Calculated properties

hexagonal Cu₆PtCo (space group P6̄m2, #187) by r²SCAN+rVV10 → theoretical energy band gap 0.0 eV
tetragonal AlGaCo (space group P4₂/mmc, #131) by SevenNet-l3i5 (machine-learned potential) → K0 130 GPa